Simulation summary

| crystal | system | functional | remark | result |
|---|---|---|---|---|
| hydrogen-free a-SiOC containing 9 at.% carbon (Si$_{42}$C$_{10}$O$_{64}$ cell) | reaction Si-C + NH3 → Si-NH2 + H-C of one molecule with one Si-C bond, scission of one typical 1.97 Å bond, first shell of attacked Si: 3 O + 1 C, of departing C: 4 Si, Si–C–Si angles involving this bond 100°, 110° and 111° | rev-vdW-DF2 on r²SCAN+rVV10 geometries | barely checked against measurements; the glass is a bond-switching model; other bonds change too; probably about 0.2 eV too low, to judge by coupled cluster on molecules; includes the molecule's move from another atom, where it may react more easily | E$_a$ (from the molecule's lowest state next to the bond) 2.00 eV |
| gas-phase reaction [ZrPh4]2 → 2 ZrPh4 | - | ωB97M(2)//PBE0-D3(BJ) | not checked against measurements | dissociation enthalpy ΔH at 298 K 117.3 kJ/mol |
| amorphous InZnO_x (In/Zn = 2/1) | Zn atom (bonded to 4 O and 1 H; to 5 O without the defect; 1.74 Å from the defect) at interstitial H (charge -1; as H on metal; nearest metals Zn at 1.6 Å, Zn at 1.7 Å, In at 3.0 Å, Zn at 3.3 Å and In at 3.4 Å) | LAK on r²SCAN geometries | such values missed their lab check; a learned potential made the glass; usually not the lowest form at this charge | ⁶⁷Zn NMR quadrupolar coupling parameter C_Q 12.6 MHz |
| bare W(110) | F atom (bonded to Hf) of intact adsorbed HfF4, coverage 0.88 per nm² | r²SCAN+rVV10 | - | interatomic distance between bonded F and Hf atoms 1.90 Å; height above the topmost non-hydrogen atom of the adsorbate-free surface 3.9 Å |